{"formula": "hydroxylated m-HfO2(-111) with 2.3 terminal and 2.3 bridging OH groups per nm²", "case": "gain peak (mostly the umbrella of CH3 bonded to Si) in the infrared difference spectrum (after less before, reacting groups only, field normal to the surface, 20 cm-1 line width) of the step O-H* + SiMe2(NMe2)2 → O-SiMe2(NMe2)* + HNMe2, lateral cell size 1.3 nm²", "xc": "r2SCAN+rVV10", "remark": "such values missed their lab check in r2SCAN+rVV10; the product may have lower forms", "wave number (harmonic) [cm-1]": 1268}
{"formula": "H-covered In0.5Ga0.5P(001)-2×2", "case": "band of the antisymmetric P-H stretch of PH2 bonded to P (one mode per cell) at the reacting site after the step PH3(g) + H* → PH2* + H2(g) (at a surface P atom; with one H on each dimer), lateral cell size 1.3 nm²", "xc": "GGA-PBEsol", "remark": "the product may have lower forms", "wave number (harmonic) [cm-1]": 2309}
{"formula": "amorphous Al2O3 with 7.2 OH per nm²", "case": "Si atom (in C3H9Si; bonded to 3 C, and to O of the surface) of reacted SiMe3Cl (split into C3H9Si (on O) and Cl (with no bond to the surface)), coverage 0.90 per nm²", "xc": "r2SCAN ΔSCF on r2SCAN+rVV10 geometries", "remark": "not checked against measurements; one small patch, and a learned potential made the glass; the surface is metastable, as it has a lower form; other products may be lower", "Si 2p3/2 XPS chemical shift vs. Si bonded to 3 C and one Cl in gas-phase TMCS [eV]": -1.24, "initial-state part of the Si 2p3/2 shift (relative to Si bonded to 3 C and Cl in gaseous SiMe3Cl) [eV]": -0.64, "final-state (screening) part of the Si 2p3/2 shift (relative to Si bonded to 3 C and Cl in gaseous SiMe3Cl) [eV]": -0.60}
{"formula": "isolated Zn⁰–Sn⁰ atom pair", "case": "lowest-energy electronic solution found, vs. two non-interacting atoms", "xc": "scalar-relativistic ωB97M-V", "remark": "not checked against measurements", "two-body interaction energy at 2.2 Å separation [eV]": 0.202, "two-body interaction energy at 2.4 Å separation [eV]": -0.352}
{"formula": "Al(CH3)2* on Al-terminated RuAl(100)", "xc": "rev-vdW-DF2", "closest Al(ads)–Ru(surf) contact [Å]": 2.48, "shortest Al-Al bond length at the adsorbate/surface interface [Å]": 2.60, "closest C(ads)–Al(surf) contact [Å]": 2.37, "length of the longest Al-C bond within the adsorbed species [Å]": 2.09, "length of the longest C-H bond within the adsorbed species [Å]": 1.11}
{"formula": "4H-SiC", "sg": "P63mc", "case": "Au on C's site, 4H polytype, hexagonal (h) C site, charge +3", "xc": "HSE", "remark": "from a small supercell, whose images affect the defect strongly", "Au–Si distance to the 3 nearest Si neighbors [Å]": 2.29, "Au–Si stretching force constant for the 3 nearest Si neighbors [eV/Å²]": 12.1, "d(Au–Si) for the 4th nearest Si atom [Å]": 2.31, "k_stretch(Au–Si) for the 4th nearest Si [eV/Å²]": 10.9}
{"formula": "adlayer of Cp on N-terminated ε-TaN(10-11)", "case": "simulation cell of 1.96 nm² in the surface plane", "xc": "rev-vdW-DF2", "remark": "not checked against measurements", "average formation energy per adsorbed species at 0.5 per square nanometre, relative to CH4 and H2 in the gas phase [eV]": 3.68, "average formation energy per adsorbed species at 1.0 per square nanometre, relative to CH4 and H2 in the gas phase [eV]": 3.72, "average formation energy per adsorbed species at 1.5 per square nanometre, relative to CH4 and H2 in the gas phase [eV]": 3.74, "average formation energy per adsorbed species at 2.0 per square nanometre, relative to CH4 and H2 in the gas phase [eV]": 3.80, "average formation energy per adsorbed species at 2.6 per square nanometre, relative to CH4 and H2 in the gas phase [eV]": 3.94, "average formation energy per adsorbed species at 3.1 per square nanometre, relative to CH4 and H2 in the gas phase [eV]": 4.00}
{"formula": "CO2 adsorbed on Si0.5Ge0.5(100) with OH on the Si and H on the Ge of each dimer, on alternate sides of the row", "case": "0.82 intact molecules per nm²", "xc": "r2SCAN+rVV10", "remark": "not checked against measurements; one random arrangement of the alloy; at best metastable, as a reacted form is lower in r2SCAN+rVV10", "adsorbate binding energy Eb (more negative = stronger binding) [eV]": -0.35}